DFT results

DFT (LDA) predicts that NbIr2 (C2/m) has a mean atomic volume of 14.8 A^3/atom.

SevenNet-l3i5 (machine-learned potential) predicts that ordered Cd0.25Mg0.75O (R-3m, no. 166) (remark: without LO-TO splitting) has a maximum zone-center phonon frequency (no LO-TO splitting) of 602 cm^-1.

DFT-r2SCAN gives Au3Ag4Cu2Bi3 (P3m1, no. 156) (cell parameters taken from Au3Ag4Cu2Sn3) a density of states within about 0.4 eV of the Fermi energy of 0.303 states/eV per atom.

DFT-r2SCAN gives Pt4Co4Ga (I4/mmm, no. 139) a polycrystalline shear wave velocity of 2.261 km s⁻¹ and a ΘD (elastic) of 318.3 K.